Formula & System & Functional & Remark & Result \\
\hline
Cl-covered Si(111) & reaction GeH2(g) + Cl* → GeH2Cl* (insertion in a surface bond) at a surface Si atom, 1.15 nm² cell & rev-vdW-DF2//r²SCAN+rVV10 & not checked against measurements & reactant adsorption energy (negative if bound) -0.33 eV; ΔE_rxn (separated reactants → product) -1.61 eV \\
α-cristobalite SiO2(101) at a single-silanol coverage of 4.9 groups/nm² & etch step (*O)ZrF3 + HCl(g) → *OH + ZrClF3(g) (HCl breaking the last Zr-O back bond; once the site has reacted with 2 HF; Zr in place of the reacting Si atom; the site also has a dative bond to *OH), in-plane cell area of 1.63 nm² & HSE06-D3(BJ)//r²SCAN+rVV10 with a ωB97M-V cluster correction & not checked against measurements & reactant adsorption energy (negative if bound) -0.32 eV; reaction energy from separated reactants to separated products 1.31 eV; E(adsorbed products) − E(separated reactants) -0.28 eV; desorption energy of the gas-phase product 1.59 eV \\
hydroxylated monoclinic HfO2(-111), with 2.3 terminal OH, 2.3 bridging OH and 2.3 H2O per nm² & reaction O-H* + AlMe2(OiPr) → O-AlMe(OiPr)* + CH4 (first ligand exchange), 1.31 nm² cell & r²SCAN+rVV10 & not checked against measurements; other bonds change too & adsorption energy before reaction (negative if bound) -2.53 eV \\
slab of Ge(111) whose top-layer atoms are each capped with one H & etch step (*Ge)GeH2Cl + HCl(g) → *GeH + GeH2Cl2(g) (HCl breaking the last Ge-Ge back bond), in-plane cell area of 1.25 nm² & rev-vdW-DF2//r²SCAN+rVV10 & not checked against measurements & reactant adsorption energy (negative if bound) -0.25 eV; reaction energy from separated reactants to separated products 0.03 eV; E(adsorbed products) − E(separated reactants) -0.21 eV; desorption energy of the gas-phase product 0.25 eV \\